Simulation summary

| Compound | Space group | Theory | Result |
|---|---|---|---|
| BaLaMnS4 | #63 | r²SCAN | 5d-projected local density of states at the Fermi level per eV per barium atom 0.022; 5d-projected local density of states at the Fermi level per eV per lanthanum atom 0.018; 4f-projected local density of states at the Fermi level per eV per lanthanum atom 0.010; 3d-projected local density of states at the Fermi level per eV per manganese atom 0.25; 3p-projected local density of states at the Fermi level per eV per sulfur atom 0.13 |
| C13H24OS2 | #4 | r²SCAN+rVV10 | number of electrons in occupied 2p states per C atom 3.0; C 2p-band center vs. VBM (occupied states) -4.65 eV; number of electrons in occupied 1s states per H atom 0.7; H 1s-band center vs. VBM (occupied states) -4.80 eV; number of electrons in occupied 2p states per O atom 4.8; O 2p-band center vs. VBM (occupied states) -2.68 eV |
| F6NaScV | #102 | r²SCAN+U | computed minimum direct band gap 2.47 eV |
| LiPaSe4U | #74 | r²SCAN+rVV10 | Bader volume averaged over Li sites 4.3 Å³; Bader volume averaged over Pa sites 21.6 Å³; Bader volume averaged over U sites 22.3 Å³; Bader volume averaged over Se sites 39.4 Å³ |
| As3Ir4La2P | #115 | r²SCAN | nearest-neighbour bond length d(Ir–As) 2.40 Å; nearest-neighbour bond length d(Ir–P) 2.40 Å; nearest-neighbour bond length d(La–As) 3.22 Å |
| PPdTi | #62 | r²SCAN | average on-site plus induced spin moment μs per Ti 0.81 μB |
| K2O12Ta3W | #166 | HSE | computed band gap in one spin channel 4.83 eV |
| Ga2Pd3Pt2 | #12 | r²SCAN | 4d-projected local density of states at the Fermi level per eV per palladium atom 0.42; 5d-projected local density of states at the Fermi level per eV per platinum atom 0.38; 4s-projected local density of states at the Fermi level per eV per gallium atom 0.070; 4p-projected local density of states at the Fermi level per eV per gallium atom 0.30 |
| BaRhPdSb2 | P4/nmm | r²SCAN | worst-axis resistivity scaling figure of merit ρ0 × λ 173 ×10⁻¹⁶ Ω m² |
| GdSF | P4/nmm | r²SCAN | total magnetic moment per atom 0.00 Bohr magnetons per atom |
| MoS4Se4W3 | #187 | r²SCAN+rVV10 | ratio of bulk to shear moduli (K/G) 1.40; speed of sound (longitudinal) 3.73 km/s; transverse speed of sound 2.26 km/s; average elastic wave velocity vm 2.50 km/s; Debye temperature 277 K; κ_min 0.64 W/mK |
| Ru4Sc5Y | #123 | r²SCAN | electric field gradient (EFG) Vzz at yttrium nuclei -7.91 ×10²¹ V/m²; asymmetry parameter of the electric field gradient at Y 0.00 |
| K4Np3S8Zr | #166 | r²SCAN+rVV10 | volume 25.7 Å³/atom |
| AlNiPd2 | #139 | r²SCAN | volume-normalised absorption cross-section of a small spherical particle in water over 400–700 nm 18 μm²/μm³; volume-normalised absorption cross-section of a small spherical particle in water over 700–1350 nm 4.6 μm²/μm³ |
| Cl8KNpSr2 | #10 | r²SCAN+U | formation energy -2.56 eV/atom |
| C11H11N3O2S | P-1 | r²SCAN+rVV10 shifted to the HSE06 gap | RI (long-wavelength limit) 1.76; high-frequency dielectric constant ε∞ 3.11; optical constant n at 589 nm 1.81; optical birefringence (λ → ∞) 0.150; refractive-index anisotropy at 589 nm 0.163; Abbe number 25 |